Simulation summary

- transition state in the aqueous cleavage of the Ge-H bond of Ge(GeH3)(SiH3)2-H (a cluster model of SiGe) by OH⁻, 3 further explicit waters, etchant at 1 mol/L, direct path with no adduct; at this point: Ge-O forms, Ge-H breaks and H transfer: B3LYP-D4/C-PCM Ge–H distance to the leaving group 2.261 Å, imaginary-mode frequency ν_i (magnitude) 702 cm-1, Ge-O distance (forming bond) 1.918 Å, angle between the incoming and leaving groups at the reaction center 174 degrees
- product complex (PC) for the ligand exchange GeH₂(CH₃)₂(g) + Al(CH₃)₃(g) → GeH(CH₃)₃(g) + AlH(CH₃)₂(g), singlet: ωB97X-D3(BJ) interatomic distance R(Ge-H) for the bond cleaved during the reaction 3.09 Å, Mayer bond order of the Ge–H bond broken in the reaction 0.02, interatomic distance R(Al-C) for the bond cleaved during the reaction 3.70 Å, Mayer bond order of the Al–C bond broken in the reaction 0.00, distance between the Ge and C atoms that become bonded in the reaction 1.94 Å, MBO(Ge–C) for the bond formed during the reaction 1.08
- the transition state in the aqueous oxidation of the Ge-H bond of Ge(GeH3)3-H (a cluster model of germanium) by ClO⁻, 3 further explicit waters, etchant at 1 mol/L, one-step oxidation; at this point: Ge-O forms, H-O forms, Ge-H breaks and O-Cl breaks: B3LYP-D4/C-PCM Ge–H distance to the leaving group 1.636 Å, imaginary-mode frequency ν_i (magnitude) 623 cm-1, Ge-O distance (forming bond) 2.982 Å, angle between the incoming and leaving groups at the reaction center 1 degrees
- gas-phase reaction between GeH₄ and SiF₂ yielding the insertion product GeH₃SiHF₂: ωB97X-D3(BJ) Ge···H separation in the product after cleavage of this bond 3.29 Å, residual Ge···H Mayer bond order in the product after cleavage of that bond 0.00, interatomic distance R(Ge-Si) of the newly created bond in the product 2.36 Å, Ge-Si Mayer BO (bond formed, product) 0.96, interatomic distance R(Si-H) of the newly created bond in the product 1.48 Å, Si-H Mayer BO (bond formed, product) 0.94